aqueous half-reaction [MoOCl(OH)3(H2O)]⁻ + H⁺ + e⁻ ⇌ [MoCl(OH)4(H2O)]⁻ by ωB97M-V/C-PCM//B3LYP-D4 with no outer waters (remark: the same calculation in ωB97M-V/SMD missed its lab check) => standard half-cell reduction potential versus SHE -0.30 V
aqueous half-reaction [MoO2F3(OH)]²⁻ + H⁺ + e⁻ ⇌ [MoOF3(OH)2]²⁻ by ωB97M-V/SMD//B3LYP-D4 with 12 explicit outer waters (remark: the method's mean absolute error on like measurements is 0.19 V) => standard half-cell reduction potential versus SHE 0.34 V